CaZnGa4 (space group Cmcm) was studied in r2SCAN, where its volume equals 18.9 Å³ per atom.
Within r2SCAN, Mg4InSn5 (space group P4/mmm) is found to have a volume of 24.3 Å³ per atom.
LiSc(IO3)4 (space group P-1) was studied in r²SCAN+rVV10, where its volume equals 14.6 Å³ per atom.
Hf6CuSb2 (space group P-62m) was studied in r2SCAN, where its volume equals 20.7 Å³ per atom.
Within r2SCAN, IrB (space group P4/nmm) is found to have a volume of 10.7 Å³ per atom.
AuSc6S4 (space group Cmcm) was studied in r2SCAN, where its volume equals 18.9 Å³ per atom.
Sr2CuAu (space group P21/m) was studied in r2SCAN, where its volume equals 28.9 Å³ per atom.
Within r2SCAN, CaCoZn2Ga (space group P4/mmm) is found to have a volume of 18.8 Å³ per atom.
Tl2HfI2Cl4 (space group C2/m) was studied in r²SCAN+rVV10, where its volume equals 31.4 Å³ per atom.
Within r2SCAN, Y3Co2Ga9 (space group Immm) is found to have a volume of 17.1 Å³ per atom.
Within r²SCAN+U, CoMn4O8 (space group R-3m) is found to have a volume of 11.6 Å³ per atom.
Within r2SCAN, LaCuAgZn3 (space group P-6m2) is found to have a volume of 18.1 Å³ per atom.
ZrTiCu2 (space group Fm-3m) was studied in r2SCAN, where its volume equals 16.0 Å³ per atom.
Ti3Si (space group Cmcm) was studied in r2SCAN, where its volume equals 15.6 Å³ per atom.
Within r2SCAN, BaNiGa (space group P213) is found to have a volume of 24.6 Å³ per atom.
Within r2SCAN, Ca2Ni16Zn (space group R3m) is found to have a volume of 12.4 Å³ per atom.
Ni2TaAl (space group P63/mmc) was studied in r2SCAN, where its volume equals 13.3 Å³ per atom.
C13H10Cl2N2O (space group P-1) was studied in r²SCAN+rVV10, where its volume equals 10.5 Å³ per atom.
Ca3IrN3 (space group P63/m) was studied in r2SCAN, where its volume equals 16.3 Å³ per atom.
KCaPuCl6 (space group P-31c) was studied in r²SCAN+U, where its volume equals 32.6 Å³ per atom.
ScAg2 (space group I4/mmm) was studied in r2SCAN, where its volume equals 18.6 Å³ per atom.
LaPt2AuSi (space group P4/nmm) was studied in r2SCAN, where its volume equals 19.4 Å³ per atom.
Within r2SCAN, W2Mo3 (space group I4/mmm) is found to have a volume of 15.7 Å³ per atom.
Within r2SCAN, MgRhOsO6 (space group P42nm) is found to have a volume of 10.6 Å³ per atom.
K2Cu3Ge5O14 (space group P-1) was studied in r²SCAN+U, where its volume equals 13.5 Å³ per atom.
Ca6PdZn5 (space group Cmmm) was studied in r2SCAN, where its volume equals 23.8 Å³ per atom.
La2Ag4Zn3In (space group P-4m2) was studied in r2SCAN, where its volume equals 21.8 Å³ per atom.
Cu3P2S8 (space group P-3m1) was studied in r²SCAN+rVV10, where its volume equals 20.9 Å³ per atom.
Within r2SCAN, MgNi2IrB (space group P4/mmm) is found to have a volume of 12.0 Å³ per atom.
WMo2Mn5B2 (space group P4/mbm) was studied in r2SCAN, where its volume equals 11.7 Å³ per atom.
Sc3MnB7 (space group Cmcm) was studied in r2SCAN, where its volume equals 9.8 Å³ per atom.
Within r2SCAN, Zr6FeCu (space group I4/mmm) is found to have a volume of 19.9 Å³ per atom.